{"formula": "Gd2CN2O2", "sg": "P-3m1", "xc": "TASK", "highest spin magnetic moment among all atomic sites [μ_B]": 6.747}
{"formula": "Sr3CaO12", "sg": "C2", "case": "applied [010]–[001] shear of +5.4%", "xc": "DFT-PBEsol", "electron effective mass [m₀]": 1.37}
{"formula": "Li3VO4", "sg": "P2/c", "case": "-1% [010] uniaxial strain", "xc": "DFT-r2SCAN", "electron effective mass [m₀]": 3.32}
{"formula": "PuIn2", "sg": "Cmmm", "case": "biaxially strained by +2.25% in the (100) plane, cell otherwise fixed", "xc": "DFT-HSE06", "remark": "not the ground state", "calculated band gap E_g [eV]": 0.00}
{"formula": "CaMgZnSi2", "sg": "I-4m2", "xc": "DFT-PBEsol", "frequency of the lowest Γ-point optical mode (negative values denote imaginary frequencies) [cm⁻¹]": 93.76}
{"formula": "Ag2GeSTe2", "sg": "Cmc21", "xc": "TASK", "calculated min. direct gap [eV]": 0.716}
{"formula": "VWFe2Co8", "sg": "P-4m2", "xc": "MACE-MPA-0 (machine-learned potential)", "C44 [GPa]": 115.5, "isotropic Poisson ratio (VRH)": 0.306, "polycrystalline longitudinal sound velocity [km/s]": 6.228, "shear sound speed (polycrystalline) [km/s]": 3.294, "elastic Debye temperature θ_D [K]": 482.1}
{"formula": "SrMgSi", "sg": "Pnma", "xc": "PET-MAD-S 1.6 (machine-learned potential)", "mean atomic volume [Å³ per atom]": 25.4}
{"formula": "Ba2Pd2SeS3", "sg": "P-1", "xc": "HSE12", "calculated band gap E_g [eV]": 1.72}
{"formula": "InSn2TaO6", "sg": "Fm-3m", "xc": "DFT-PBEsol", "frequency of the lowest Γ-point optical mode (negative values denote imaginary frequencies) [cm⁻¹]": -200.8, "strong-absorption onset (α = 10 μm⁻¹) [eV]": 2.971, "R at 589 nm [%]": 27.47, "n(589 nm)": 3.188, "n(193 nm)": 1.450, "Im(ñ) at 193 nm": 1.821}
{"formula": "PdFe", "sg": "Pm-3m", "xc": "DFT (LDA)", "remark": "not the ground state", "calculated band gap E_g [eV]": 0.00}
{"formula": "Fe4Ni3", "sg": "I4/mmm", "case": "uniaxial strain ∥ [001]: -3.6%, transverse dimensions constant", "xc": "DFT-r2SCAN", "magnetization M [μB per atom]": 1.86}
{"formula": "Sn4GeSiC2", "sg": "Pm", "case": "+1.5% uniaxial strain along [100]", "xc": "DFT-r2SCAN", "a [Å]": 6.538, "cell length b [Å]": 3.920, "length of lattice vector c [Å]": 7.068, "mass density [g/cm3]": 5.496, "nearest-neighbor distance averaged over all atoms [Å]": 2.143, "minimum distance from Sn to its nearest neighbors [Å]": 2.269}
{"formula": "Tl2SnCl6", "sg": "Fm-3m", "case": "(001) biaxial strain, ε = +1.5%", "xc": "DFT-PBEsol", "remark": "doubtful", "hole effective mass (harmonic mean over directions) [m₀]": 1.439}
{"formula": "W3Sn", "sg": "Pm-3n", "xc": "DFT-r2SCAN", "mean atomic volume [Å³ per atom]": 16.7}
{"formula": "Pd3Si4", "sg": "R-3m", "case": "(0001) biaxial strain, ε = -1.2%", "xc": "DFT-r2SCAN", "a [Å]": 3.753, "length of lattice vector c [Å]": 26.79, "mass density [g/cm3]": 6.579, "nearest-neighbor distance averaged over all atoms [Å]": 2.482, "minimum distance from Si to its nearest neighbors [Å]": 2.456, "longest Si–neighbour distance in the first coordination sphere [Å]": 2.568}
{"formula": "BeCuGaS3", "sg": "Cc", "xc": "DFT-PBEsol", "calculated band gap E_g [eV]": 1.67}
{"formula": "Na2NiCuAs2", "sg": "P-6m2", "xc": "PBEsol+DMFT", "maximum PM-phase persistent d-shell moment [μ_B]": 0.124, "maximum short-time (τ = 0) d-shell moment [μ_B]": 1.055, "quasiparticle mass enhancement factor m*/m_b": 1.257}
{"formula": "In3GaAs3Sb", "sg": "Amm2", "xc": "SOGGA11", "bulk modulus [GPa]": 54}
{"formula": "Mg3Y4Ag", "sg": "P4/mmm", "case": "on the lattice of Mg3La4Ag", "xc": "v2-sregTM", "density of electronic states g(E) within roughly 0.2 eV on either side of the Fermi level [states/eV per atom]": 1.127}
{"formula": "PtNi3Si4", "sg": "Cmc2_1", "case": "applied [100]–[010] shear of +1.5%", "xc": "GFN1-xTB (tight binding)", "remark": "doubtful: it relaxed to a cell whose proportions differ from the given one's by over 8%", "energy relative to the unstrained structure [meV atom⁻¹]": 0.201, "shearing stress (τ) [GPa]": 0.317}
{"formula": "cubic perovskite TlNiF3", "sg": "Pm-3m", "xc": "r²SCAN+rVV10", "remark": "not the ground state", "highest spin magnetic moment among all atomic sites [μ_B]": 1.790}
{"formula": "RuRh2In3", "sg": "P4/mmm", "xc": "MACE-MPA-0 (machine-learned potential)", "bulk modulus [GPa]": 145}
{"formula": "SrTiF6", "sg": "R-3m", "xc": "DFT-r2SCAN", "C13 [GPa]": 35.52, "C33 [GPa]": 132.2, "C44 [GPa]": 21.66, "isotropic Poisson ratio (VRH)": 0.343, "polycrystalline longitudinal sound velocity [km/s]": 4.970, "shear sound speed (polycrystalline) [km/s]": 2.428}